Relaxed structures from a DFT study of an N vacancy near the interface of Si3N4 on GaN(1-100)

They can include metastable forms and reference structures, such as a clean host or a free molecule. Learned potentials proposed many of the starting structures, and made any amorphous part.

A periodic cell (Ga80H18N149Si50, charge -3), relaxed in r2SCAN:
297
Lattice="12.7344 0 0 0 10.3688 0 -0.7444 -0.0573 24.4299" pbc="T T T"
Ga 4.681 2.391 0.437
Ga 7.792 2.568 0.446
Ga 10.943 2.434 0.545
N 4.552 4.441 0.497
N 1.414 9.577 0.59
Ga 1.454 2.507 0.661
N 1.272 4.553 0.681
N 7.696 4.588 0.677
N 10.838 9.674 0.681
N 10.821 4.451 0.759
N 4.742 9.661 0.831
Ga 1.273 7.666 0.928
Ga 4.552 7.721 0.934
Ga 10.829 7.71 0.949
Ga 7.707 7.693 0.975
N 7.777 9.627 0.969
N 6.263 1.941 1.524
N 9.339 1.935 1.534
Ga 12.539 10.316 1.533
N 3.087 1.887 1.551
N 12.54 1.902 1.555
Ga 2.946 5.099 1.57
Ga 3.03 10.299 1.643
Ga 9.355 -0.002 1.747
Ga 6.098 5.096 1.673
Ga 12.445 5.122 1.726
N 2.912 7.05 1.736
Ga 6.222 0.008 1.802
Ga 9.264 5.114 1.768
N 6.098 7.029 1.829
N 9.276 7.056 1.882
N 12.413 7.086 1.855
Ga 3.021 2.513 3.408
Ga 6.193 2.519 3.409
N 2.95 4.46 3.385
N 6.167 4.451 3.449
N 12.525 9.698 3.42
Ga 9.335 2.541 3.461
Ga 12.531 2.524 3.455
N 12.499 4.475 3.538
N 2.97 9.613 3.454
N 9.299 4.48 3.573
Ga 2.961 7.641 3.59
Ga 6.106 7.656 3.647
Ga 12.485 7.742 3.638
N 6.18 9.625 3.572
N 9.358 9.694 3.553
Ga 9.303 7.732 3.662
N 4.602 1.798 4.262
N 1.411 1.906 4.364
N 7.757 1.908 4.404
N 10.937 1.914 4.395
Ga 1.411 5.106 4.437
Ga 1.388 10.322 4.378
Ga 4.554 10.271 4.405
Ga 10.963 10.336 4.43
Ga 4.554 4.872 4.533
Ga 7.681 5.125 4.495
Ga 10.912 5.131 4.483
N 4.523 6.954 4.539
N 1.353 7.068 4.488
N 7.714 7.078 4.541
N 10.901 7.088 4.537
Ga 7.753 10.33 4.469
Ga 4.545 2.721 6.049
Ga 1.427 2.589 6.238
N 1.379 9.704 6.227
N 4.539 9.695 6.247
Ga 7.703 2.597 6.267
Ga 10.933 2.566 6.264
N 1.501 4.537 6.303
N 7.604 4.542 6.339
N 10.912 4.514 6.321
Ga 1.372 7.737 6.31
Ga 4.539 7.739 6.327
N 7.74 9.721 6.29
N 10.949 9.7 6.271
Ga 10.907 7.736 6.351
Ga 7.714 7.759 6.351
Ga 6.114 0.029 7.14
Ga 2.967 0.011 7.156
Ga 9.343 -0.011 7.165
N -0.185 1.936 7.18
N 9.325 1.945 7.188
N 3.02 1.973 7.158
N 6.087 1.996 7.163
Ga -0.159 5.138 7.193
Ga 9.256 5.148 7.223
N 12.512 7.094 7.224
Ga -0.185 10.349 7.178
Ga 3.237 5.189 7.313
Ga 5.879 5.222 7.3
N 9.303 7.103 7.251
N 2.938 7.158 7.25
N 6.142 7.184 7.272
Ga -0.186 2.551 9.038
Ga 2.993 2.609 9.015
Ga 6.142 2.623 9.034
Ga 9.336 2.574 9.039
N -0.208 4.501 9.044
Ga -0.24 7.74 9.038
N -0.181 9.696 9.025
N 2.963 9.745 9.013
N 9.338 9.699 8.985
N 6.142 9.773 8.973
N 9.289 4.52 9.075
N 6.156 4.551 9.148
Ga 9.28 7.744 9.073
Ga 2.951 7.79 9.055
Ga 6.132 7.814 9.083
N 2.971 4.538 9.171
Ga 7.749 0.011 9.862
Ga 4.562 0.068 9.872
Ga 10.91 5.112 9.935
N 10.889 7.065 9.944
Ga 10.934 10.309 9.892
Ga 1.398 -0.022 9.982
N 1.422 1.926 9.992
N 10.945 1.894 9.966
N 4.554 2.014 10.02
N 7.75 1.967 9.989
Ga 1.366 5.153 9.984
N 1.347 7.115 9.961
N 4.537 7.153 10.002
Ga 4.578 5.192 10.061
Ga 7.715 5.18 10.054
N 7.694 7.134 10.056
N 7.751 9.71 11.643
Ga 1.292 7.759 11.749
N 10.943 9.609 11.686
N 4.612 9.804 11.655
Ga 10.971 2.477 11.81
Ga 1.463 2.551 11.824
Ga 7.792 2.624 11.838
N 10.899 4.421 11.758
N 1.391 4.495 11.824
Ga 10.831 7.665 11.754
Ga 4.487 7.846 11.784
Ga 4.562 2.7 11.864
N 4.61 4.648 11.94
N 7.663 4.575 11.934
Ga 7.648 7.783 11.896
N 1.434 9.714 11.864
Ga 6.222 0.079 12.545
Ga 9.354 10.169 12.607
N 6.174 1.998 12.654
Ga -0.247 4.984 12.716
N -0.311 6.991 12.653
N 2.849 7.13 12.723
Ga -0.234 10.269 12.731
Ga 3.134 -0.008 12.769
N 9.38 1.753 12.795
N -0.095 1.87 12.754
Ga 9.336 4.978 12.787
Ga 2.934 5.191 12.782
N 9.274 6.964 12.785
N 3.034 1.951 12.998
N 5.997 7.404 12.961
Ga 6.127 5.321 13.051
H 6.172 2.186 13.658
H 11.982 9.897 14.127
Si 2.67 8.014 14.235
N 3.841 9.2 14.171
N 8.974 9.229 14.213
Si -0.303 7.449 14.312
N 9.304 3.899 14.382
N -0.318 4.052 14.361
N 3.147 4.373 14.447
Si 9.284 7.57 14.449
Si 5.454 8.579 14.36
N 6.371 9.998 14.382
Si 9.583 2.209 14.503
Si -0.108 2.392 14.454
Si 2.909 2.679 14.647
N 1.057 8.47 14.643
N 6.022 5.013 15.016
N 10.881 7.546 14.995
N 11.167 1.787 15.132
Si 7.878 10.065 15.183
N 1.398 2.157 15.403
N 0.281 6.3 15.427
H 11.169 0.853 15.526
Si 4.472 4.439 15.531
N 8.429 6.343 15.511
N 8.582 1.253 15.632
N 2.881 7.158 15.691
N 4.276 2.665 15.805
N 5.581 7.597 15.769
Si 9.181 4.701 15.859
Si -0.359 4.833 15.851
Si 6.764 6.321 16.038
H 10.934 7.297 15.975
Si 1.279 7.446 16.094
H 7.328 3.537 16.47
N 10.779 4.864 16.519
N 7.698 9.065 16.547
Si 4.196 7.128 16.692
H 6.725 8.803 16.68
N 2.232 0.112 16.894
N 8.254 3.58 16.896
N 4.259 5.386 16.997
Si 1.618 1.759 17.134
H 1.591 4.864 17.108
N 0.647 4.511 17.236
Si 8.656 1.901 17.294
Si 4.426 2.246 17.462
N 0.804 8.018 17.575
H 9.914 9.78 17.578
Si 1.045 9.719 17.848
N 6.615 6.264 17.907
Si 8.54 9.479 17.948
N 12.052 9.949 17.931
N 4.789 0.6 18.011
N 2.851 2.517 18.139
Si 10.864 5.353 18.123
N 3.845 8.104 18.084
Si 3.433 9.847 18.098
N 5.625 3.295 18.225
N 7.749 0.68 18.306
N 0.238 2.005 18.272
N 10.111 2.124 18.273
Si 5.371 5.097 18.253
N 10.903 7.047 18.299
Si 12.088 8.214 18.464
Si 11.505 1.047 18.704
Si 0.374 3.708 18.726
H 2.325 6.204 18.845
Si 6.214 0.278 19.014
N 9.337 5.141 18.977
N 8.47 8.087 18.962
N 11.581 4.237 19.238
N 2.091 9.852 19.236
Si 6.869 7.512 19.272
Si 9.972 3.526 19.411
Si 9.541 6.847 19.394
Si 3.412 6.998 19.41
N 6.051 9.009 19.396
N 4.745 5.844 19.708
Si 5.809 2.771 19.893
Si 2.763 2.886 19.862
N 1.576 4.173 19.906
H 7.526 4.35 19.874
N -0.143 8.354 20.071
H 5.356 8.939 20.136
N 11.032 0.427 20.343
N 6.015 1.171 20.487
N 4.325 3.258 20.487
Si 1.486 8.931 20.517
N 6.979 3.83 20.564
N 2.817 7.825 20.809
N 9.459 2.827 20.92
N 2.134 1.819 21.019
H 12.051 3.388 20.986
N 9.983 6.881 21.009
N 6.885 7.212 20.99
Si 4.761 4.79 21.111
H 10.671 6.153 21.224
Si 11.866 9.486 21.163
H 6.967 6.248 21.276
H 2.836 1.234 21.458
Si 10.618 1.689 21.537
N -0.632 2.507 21.48
Si 1.729 4.977 21.468
N 0.685 9.779 21.793
Si 8.03 3.226 21.869
N 3.332 5.171 21.88
Si 0.94 2.315 22.141
Si 5.885 0.996 22.28
N 1.15 6.392 22.351
Si 9.783 7.811 22.395
Si 6.94 8.251 22.441
H 11.529 3.888 22.488
Si 2.606 7.455 22.508
N 10.982 9.038 22.53
N 1.165 3.917 22.644
N 8.515 9.018 22.622
N 5.74 9.569 22.642
N 5.578 4.85 22.664
N 8.445 4.601 22.837
N 11.424 4.841 22.84
N 7.118 2.091 22.875
N 2.677 9.18 23.086
N 10.139 1.302 23.166
N 4.415 1.235 23.255
Si 0.3 5.2 23.437
Si 4.066 5.276 23.427
Si 9.835 10.008 23.384
Si 1.198 10.07 23.379
N 0.983 1.377 23.542
Si 6.991 5.321 23.519
Si 4.183 9.904 23.517
Si 9.937 5.144 23.595
N 6.893 7.019 23.642
N 9.887 6.809 23.738
N 3.743 6.915 23.661
H -0.018 6.749 24.112
H 6.981 9.842 24.419

A periodic cell (Ga80H18N149Si50, charge -2, net moment 1 μB), relaxed in r2SCAN:
297
Lattice="12.7344 0 0 0 10.3688 0 -0.7444 -0.0573 24.4299" pbc="T T T"
Ga 4.692 2.426 0.464
Ga 10.955 2.446 0.547
Ga 7.793 2.594 0.462
N 4.57 4.471 0.517
N 1.427 9.602 0.61
Ga 1.479 2.533 0.682
N 10.843 4.46 0.749
N 1.308 4.575 0.708
N 7.718 4.609 0.674
N 10.85 9.691 0.691
Ga 1.287 7.683 0.926
Ga 4.563 7.748 0.938
Ga 10.846 7.725 0.943
N 4.743 9.691 0.851
Ga 7.723 7.717 0.967
N 7.779 9.655 0.977
N 9.349 1.951 1.54
Ga 12.549 10.332 1.536
N 3.104 1.935 1.603
N 12.552 1.916 1.563
N 6.264 1.981 1.563
Ga 2.979 5.125 1.633
Ga 9.362 0.015 1.746
Ga 6.124 5.127 1.673
Ga 9.288 5.134 1.749
Ga 12.463 5.136 1.719
N 2.922 7.082 1.741
Ga 3.04 10.346 1.658
Ga 6.226 0.052 1.806
N 6.118 7.066 1.827
N 9.292 7.076 1.876
N 12.423 7.099 1.853
N 6.217 4.487 3.438
N 12.528 9.708 3.423
Ga 12.537 2.536 3.459
Ga 3.051 2.579 3.477
Ga 6.177 2.566 3.463
Ga 9.342 2.563 3.458
N 3.042 4.521 3.482
N 9.342 4.499 3.547
N 12.521 4.484 3.526
N 2.971 9.683 3.467
Ga 2.955 7.712 3.576
Ga 6.134 7.744 3.627
Ga 12.496 7.748 3.635
N 6.177 9.707 3.586
N 9.363 9.712 3.552
Ga 9.32 7.748 3.654
N 1.407 1.913 4.377
N 4.598 1.902 4.4
N 7.769 1.931 4.405
N 10.939 1.921 4.396
Ga 1.433 5.11 4.436
Ga 1.385 10.331 4.392
Ga 10.967 10.342 4.43
Ga 7.764 -0.007 4.472
Ga 7.733 5.147 4.469
Ga 10.938 5.135 4.475
N 1.363 7.071 4.475
N 4.532 7.127 4.478
N 7.729 7.109 4.528
N 10.914 7.093 4.534
Ga 4.549 10.342 4.452
Ga 4.747 5.113 4.639
N 1.351 9.64 6.222
Ga 1.373 2.54 6.257
Ga 7.702 2.587 6.268
Ga 10.914 2.555 6.266
Ga 4.39 2.739 6.276
N 1.386 4.486 6.278
N 7.749 4.516 6.29
N 10.919 4.501 6.307
Ga 1.39 7.673 6.311
Ga 4.546 7.734 6.316
Ga 10.914 7.731 6.348
Ga 7.727 7.778 6.342
N 4.519 9.694 6.27
N 7.738 9.737 6.286
N 10.939 9.69 6.266
Ga 5.991 5.238 7.016
Ga 6.102 0.025 7.146
N 2.87 1.819 7.247
N 9.317 1.927 7.193
N 12.501 1.896 7.193
N 6.077 1.989 7.17
Ga 3.157 4.939 7.212
Ga -0.192 5.116 7.2
Ga 9.303 5.143 7.22
N 2.973 7.018 7.213
N 9.312 7.102 7.245
N 12.51 7.072 7.226
Ga -0.196 10.313 7.182
Ga 2.919 10.286 7.188
Ga 9.34 10.349 7.17
N 6.158 7.207 7.257
Ga -0.206 2.518 9.047
Ga 2.95 2.553 9.043
Ga 6.124 2.628 9.015
Ga 9.323 2.561 9.038
N -0.228 4.469 9.047
N 6.13 4.56 8.999
Ga -0.246 7.712 9.038
Ga 2.953 7.691 9.021
N -0.198 9.667 9.029
N 2.947 9.651 9.031
N 9.329 9.685 8.985
N 6.135 9.756 8.971
N 9.286 4.506 9.068
Ga 9.274 7.73 9.069
Ga 6.128 7.79 9.066
N 2.947 4.488 9.153
Ga 4.547 0.027 9.862
Ga 7.735 0.001 9.858
Ga 10.898 5.092 9.943
N 10.881 7.046 9.941
Ga 10.922 10.288 9.901
N 1.385 1.879 10.019
N 10.924 1.872 9.972
N 4.54 1.981 10.01
N 7.733 1.961 9.981
Ga 1.355 5.116 9.977
Ga 4.577 5.158 9.985
Ga 7.673 5.161 9.993
N 1.338 7.074 9.952
N 4.539 7.115 9.985
N 7.688 7.115 10.04
Ga 1.389 10.298 9.986
N 7.744 9.692 11.634
N 4.602 9.776 11.645
Ga 1.289 7.728 11.741
N 10.933 9.589 11.691
Ga 1.439 2.521 11.837
Ga 10.958 2.459 11.817
Ga 7.774 2.609 11.829
Ga 4.554 2.674 11.85
N 10.886 4.402 11.759
N 1.378 4.464 11.817
Ga 10.823 7.647 11.753
Ga 4.479 7.816 11.764
N 4.606 4.62 11.887
N 7.643 4.56 11.891
Ga 7.639 7.764 11.88
N 1.417 9.683 11.865
Ga 6.211 0.057 12.533
N 6.161 1.976 12.644
N -0.316 6.965 12.64
Ga 9.342 10.153 12.61
Ga -0.256 4.962 12.716
N 2.846 7.102 12.708
Ga -0.244 10.245 12.745
N 9.363 1.742 12.788
N -0.116 1.849 12.763
Ga 9.312 4.965 12.771
Ga 2.935 5.163 12.752
N 9.26 6.95 12.77
Ga 3.125 10.333 12.76
N 5.991 7.378 12.938
N 3.022 1.927 12.984
Ga 6.11 5.299 13.025
H 6.156 2.16 13.648
H 11.96 9.888 14.138
Si 2.662 7.987 14.224
N 3.83 9.175 14.155
N 8.96 9.216 14.213
Si -0.308 7.428 14.301
Si 5.445 8.56 14.345
N 9.288 3.895 14.37
N -0.329 4.042 14.362
N 3.155 4.354 14.419
Si 9.273 7.556 14.438
N 6.359 9.98 14.367
Si 9.564 2.203 14.5
Si -0.122 2.382 14.462
Si 2.903 2.665 14.641
N 1.05 8.454 14.623
N 6.016 5.002 14.991
N 10.873 7.526 14.972
N 11.147 1.784 15.135
Si 7.861 10.054 15.18
N 1.391 2.151 15.4
N 0.276 6.292 15.425
H 11.144 0.856 15.543
Si 4.47 4.427 15.518
N 8.421 6.337 15.498
N 8.563 1.245 15.627
N 2.87 7.147 15.687
N 4.267 2.656 15.803
N 5.569 7.582 15.751
Si 9.175 4.696 15.851
Si -0.366 4.827 15.853
Si 6.756 6.314 16.024
H 10.926 7.299 15.957
Si 1.269 7.445 16.091
H 7.325 3.53 16.459
N 10.771 4.86 16.518
N 7.675 9.063 16.547
Si 4.189 7.12 16.685
H 6.701 8.808 16.685
N 2.229 0.114 16.893
N 8.25 3.576 16.888
N 4.259 5.376 16.985
Si 1.616 1.762 17.137
H 1.585 4.871 17.108
N 0.644 4.511 17.237
Si 8.649 1.897 17.293
Si 4.423 2.246 17.465
N 0.797 8.022 17.57
H 9.902 9.775 17.562
Si 1.041 9.723 17.849
N 6.61 6.263 17.894
Si 8.529 9.475 17.942
N 12.047 9.953 17.939
N 4.787 0.602 18.018
N 2.849 2.522 18.142
Si 10.859 5.351 18.125
N 3.842 8.103 18.076
Si 3.432 9.847 18.096
N 5.624 3.294 18.227
Si 5.37 5.096 18.246
N 7.744 0.678 18.308
N 0.236 2.009 18.274
N 10.103 2.124 18.274
N 10.905 7.046 18.304
Si 12.086 8.217 18.471
Si 11.502 1.053 18.707
Si 0.374 3.712 18.729
H 2.326 6.209 18.86
Si 6.211 0.282 19.023
N 9.334 5.142 18.982
N 8.464 8.085 18.956
N 11.579 4.234 19.24
N 2.091 9.855 19.235
Si 6.862 7.513 19.27
Si 9.968 3.526 19.413
Si 9.539 6.851 19.395
Si 3.418 7.007 19.412
N 6.043 9.011 19.401
N 4.755 5.854 19.703
Si 5.808 2.778 19.898
Si 2.765 2.894 19.865
N 1.575 4.179 19.916
H 7.527 4.356 19.879
N -0.14 8.367 20.079
H 5.347 8.938 20.139
N 11.044 0.45 20.357
N 6.016 1.18 20.5
N 4.325 3.273 20.493
Si 1.491 8.94 20.523
N 6.981 3.836 20.569
N 2.83 7.843 20.813
N 9.465 2.832 20.929
N 2.132 1.825 21.019
H 12.073 3.375 20.975
N 9.986 6.9 21.009
N 6.888 7.226 20.994
Si 4.774 4.805 21.113
H 10.69 6.186 21.219
Si 11.876 9.504 21.17
H 6.998 6.266 21.284
H 2.817 1.202 21.429
N -0.623 2.526 21.526
Si 1.745 4.991 21.474
Si 10.63 1.708 21.555
N 0.695 9.791 21.806
Si 8.037 3.238 21.874
N 3.348 5.201 21.883
Si 0.96 2.33 22.161
Si 5.891 1.016 22.295
N 1.167 6.406 22.361
Si 9.788 7.831 22.395
Si 6.944 8.271 22.441
H 11.567 3.909 22.484
Si 2.626 7.468 22.511
N 10.988 9.058 22.538
N 8.521 9.04 22.632
N 1.2 3.93 22.662
N 5.59 4.862 22.67
N 5.744 9.59 22.658
N 8.463 4.617 22.834
N 7.127 2.108 22.894
N 11.457 4.859 22.853
N 2.689 9.195 23.099
N 10.151 1.323 23.19
N 4.43 1.261 23.288
Si 0.333 5.213 23.449
Si 4.08 5.297 23.434
Si 9.843 10.025 23.393
Si 1.212 10.086 23.391
Si 7.008 5.338 23.515
Si 4.189 9.928 23.535
N 1.014 1.395 23.566
Si 9.96 5.16 23.585
N 6.908 7.036 23.641
N 9.899 6.824 23.736
N 3.762 6.936 23.67
H 0.003 6.782 24.109
H 6.979 9.866 24.425

A periodic cell (Ga80H18N149Si50, charge -1), relaxed in r2SCAN:
297
Lattice="12.7344 0 0 0 10.3688 0 -0.7444 -0.0573 24.4299" pbc="T T T"
H 7.718 9.931 0
Ga 4.695 2.441 0.47
Ga 10.957 2.45 0.538
Ga 7.793 2.604 0.465
N 4.575 4.484 0.535
N 1.435 9.611 0.621
Ga 1.486 2.54 0.687
N 1.331 4.582 0.73
N 7.716 4.619 0.688
N 10.853 9.697 0.694
N 10.85 4.465 0.75
Ga 1.294 7.69 0.927
Ga 10.852 7.732 0.937
Ga 4.567 7.762 0.94
N 4.743 9.705 0.861
Ga 7.729 7.727 0.964
N 7.776 9.667 0.983
N 9.35 1.958 1.541
Ga 12.551 10.338 1.531
N 12.555 1.923 1.563
N 3.111 1.954 1.628
N 6.259 2.002 1.589
Ga 9.365 0.022 1.742
Ga 2.997 5.14 1.654
Ga 6.127 5.143 1.683
Ga 9.299 5.145 1.739
Ga 12.467 5.144 1.711
Ga 3.042 10.361 1.66
Ga 6.227 0.073 1.806
N 2.929 7.095 1.756
N 6.123 7.083 1.835
N 9.297 7.085 1.875
N 12.428 7.104 1.853
Ga 9.347 2.567 3.449
N 12.531 9.713 3.425
Ga 12.535 2.539 3.451
Ga 3.05 2.596 3.496
Ga 6.176 2.588 3.483
N 3.079 4.547 3.54
N 6.201 4.513 3.469
N 9.351 4.503 3.535
N 12.527 4.488 3.519
N 2.982 9.716 3.481
Ga 2.953 7.745 3.575
Ga 6.147 7.788 3.618
Ga 9.329 7.758 3.649
Ga 12.496 7.754 3.631
N 9.362 9.72 3.553
N 6.166 9.751 3.597
N 1.404 1.918 4.379
N 7.771 1.943 4.407
N 10.939 1.924 4.394
Ga 1.423 5.121 4.427
Ga 7.76 5.161 4.447
Ga 1.382 10.333 4.395
Ga 10.968 10.346 4.428
Ga 4.547 0.015 4.477
Ga 7.77 0.006 4.473
N 4.591 1.975 4.48
Ga 10.944 5.137 4.468
N 1.369 7.079 4.473
N 7.73 7.122 4.522
N 10.917 7.093 4.533
N 4.54 7.182 4.472
Ga 4.766 5.226 4.627
N 1.352 9.626 6.226
Ga 1.341 2.517 6.253
Ga 10.909 2.548 6.263
Ga 7.715 2.577 6.266
N 1.333 4.465 6.258
N 7.792 4.508 6.262
N 10.916 4.494 6.297
Ga 1.393 7.657 6.31
Ga 4.547 7.748 6.316
Ga 10.916 7.73 6.345
Ga 7.732 7.781 6.337
N 4.516 9.702 6.284
N 7.737 9.735 6.285
N 10.937 9.686 6.263
Ga 4.379 2.692 6.371
Ga 6.094 5.23 6.951
Ga 6.11 0.017 7.154
N 9.315 1.919 7.194
N 12.488 1.88 7.196
N 6.085 1.982 7.177
Ga 3.044 4.883 7.16
Ga -0.217 5.112 7.206
Ga 9.322 5.143 7.22
N 2.993 6.961 7.198
N 9.313 7.1 7.242
N 12.512 7.064 7.224
N 6.152 7.181 7.244
Ga -0.202 10.297 7.188
Ga 2.907 10.272 7.198
Ga 9.342 10.341 7.173
N 2.843 1.804 7.257
N 6.103 4.564 8.922
Ga 6.123 2.622 9.018
Ga 9.321 2.552 9.04
N -0.235 4.456 9.042
Ga -0.251 7.702 9.041
Ga 2.952 7.667 9.015
N 2.942 9.629 9.027
N -0.202 9.655 9.03
N 6.134 9.739 8.968
N 9.326 9.678 8.984
Ga -0.215 2.505 9.052
Ga 2.936 2.537 9.057
N 2.947 4.483 9.096
N 9.278 4.498 9.059
Ga 9.274 7.724 9.07
Ga 6.125 7.776 9.062
Ga 4.545 0.012 9.859
Ga 7.732 -0.007 9.86
Ga 10.891 5.082 9.947
N 10.877 7.035 9.938
N 1.338 7.06 9.943
Ga 10.918 10.278 9.907
N 1.378 1.866 10.02
N 10.918 1.862 9.973
N 4.537 1.973 10.001
N 7.725 1.958 9.976
Ga 1.353 5.105 9.964
Ga 4.569 5.152 9.966
Ga 7.66 5.155 9.969
N 4.537 7.104 9.976
N 7.682 7.105 10.029
Ga 1.384 10.282 9.991
N 7.742 9.683 11.629
N 4.599 9.767 11.638
Ga 1.287 7.717 11.739
N 10.931 9.578 11.692
Ga 10.954 2.449 11.822
Ga 1.435 2.507 11.842
Ga 7.772 2.6 11.832
N 10.883 4.391 11.755
N 1.382 4.452 11.797
Ga 10.82 7.636 11.755
Ga 4.475 7.808 11.762
Ga 4.549 2.662 11.852
N 4.601 4.608 11.859
N 7.632 4.552 11.864
Ga 7.636 7.755 11.877
N 1.413 9.672 11.862
Ga 6.209 0.047 12.531
N 6.157 1.967 12.64
N -0.316 6.953 12.632
Ga 9.339 10.144 12.612
Ga -0.255 4.953 12.71
Ga 2.935 5.154 12.743
N 2.845 7.09 12.7
N 9.358 1.735 12.784
N -0.119 1.84 12.762
Ga 9.303 4.958 12.762
N 9.254 6.941 12.762
Ga -0.246 10.235 12.753
Ga 3.122 10.323 12.759
N 5.988 7.368 12.927
N 3.02 1.917 12.98
Ga 6.105 5.294 13.017
H 6.151 2.147 13.646
N 3.828 9.164 14.145
H 11.949 9.885 14.143
Si 2.661 7.975 14.22
N 8.953 9.206 14.21
Si -0.307 7.418 14.295
Si 5.442 8.553 14.344
N 9.279 3.891 14.36
N -0.326 4.039 14.356
N 3.162 4.345 14.405
Si 9.268 7.548 14.434
N 6.355 9.973 14.362
Si 9.558 2.198 14.5
Si -0.124 2.378 14.463
Si 2.902 2.658 14.642
N 1.048 8.448 14.611
N 6.014 4.999 14.98
N 10.871 7.515 14.959
N 11.142 1.783 15.131
Si 7.858 10.048 15.18
N 1.389 2.149 15.399
N 0.277 6.288 15.422
H 11.14 0.859 15.548
Si 4.471 4.423 15.514
N 8.418 6.332 15.492
N 8.559 1.24 15.624
N 2.867 7.143 15.686
N 5.566 7.576 15.745
N 4.265 2.653 15.803
Si 9.174 4.692 15.846
Si -0.367 4.824 15.851
H 10.924 7.298 15.947
Si 6.755 6.311 16.023
Si 1.266 7.445 16.09
H 7.325 3.522 16.447
N 10.769 4.856 16.514
N 7.67 9.058 16.546
Si 4.187 7.117 16.684
H 6.696 8.809 16.689
N 2.229 0.115 16.893
N 8.248 3.571 16.88
N 4.261 5.372 16.98
Si 1.616 1.763 17.141
H 1.584 4.872 17.108
N 0.643 4.51 17.236
Si 8.646 1.894 17.294
Si 4.422 2.245 17.468
N 0.794 8.024 17.568
H 9.899 9.773 17.56
Si 1.04 9.725 17.848
N 6.609 6.263 17.89
Si 8.526 9.473 17.94
N 12.045 9.954 17.941
N 4.785 0.603 18.024
N 2.848 2.525 18.144
Si 10.858 5.35 18.122
N 3.842 8.102 18.073
Si 3.432 9.847 18.096
N 5.624 3.294 18.231
Si 5.37 5.095 18.244
N 7.741 0.675 18.308
N 0.236 2.011 18.275
N 10.099 2.124 18.275
N 10.905 7.044 18.303
Si 12.085 8.218 18.473
Si 11.501 1.055 18.707
Si 0.374 3.713 18.73
H 2.326 6.21 18.866
Si 6.21 0.281 19.029
N 9.331 5.141 18.979
N 8.46 8.084 18.956
N 11.577 4.234 19.241
N 2.09 9.855 19.235
Si 6.858 7.513 19.272
Si 9.966 3.527 19.412
Si 9.537 6.851 19.392
Si 3.421 7.009 19.413
N 6.04 9.01 19.407
N 4.76 5.857 19.703
Si 5.806 2.78 19.902
Si 2.765 2.896 19.867
N 1.573 4.18 19.922
H 7.523 4.361 19.886
N -0.14 8.371 20.081
H 5.332 8.937 20.134
N 11.051 0.461 20.362
N 6.018 1.183 20.507
N 4.324 3.277 20.5
Si 1.491 8.941 20.523
N 6.976 3.843 20.578
N 2.834 7.847 20.815
N 9.466 2.837 20.934
N 2.129 1.826 21.018
H 12.084 3.37 20.973
N 9.985 6.902 21.008
N 6.889 7.228 20.999
Si 4.782 4.809 21.116
H 10.702 6.199 21.211
Si 11.879 9.511 21.172
H 7.026 6.271 21.289
H 2.802 1.179 21.409
N -0.62 2.537 21.549
Si 1.752 4.993 21.477
Si 10.634 1.716 21.559
N 0.7 9.793 21.811
Si 8.038 3.243 21.878
N 3.356 5.216 21.885
Si 0.969 2.333 22.169
Si 5.894 1.023 22.301
N 1.173 6.407 22.367
Si 9.79 7.836 22.392
Si 6.943 8.276 22.441
H 11.586 3.909 22.497
Si 2.633 7.469 22.511
N 10.989 9.064 22.538
N 8.521 9.044 22.638
N 1.221 3.932 22.676
N 5.591 4.861 22.682
N 5.746 9.597 22.667
N 8.465 4.619 22.845
N 7.129 2.115 22.905
N 11.474 4.858 22.872
N 2.696 9.198 23.107
N 10.153 1.329 23.196
N 4.438 1.271 23.306
Si 4.083 5.304 23.439
Si 9.843 10.03 23.391
Si 1.22 10.088 23.393
Si 0.35 5.215 23.456
Si 7.009 5.344 23.52
Si 4.191 9.937 23.54
N 1.032 1.399 23.578
Si 9.969 5.165 23.583
N 6.909 7.042 23.645
N 9.903 6.829 23.735
N 3.763 6.941 23.68
H 0.022 6.793 24.111
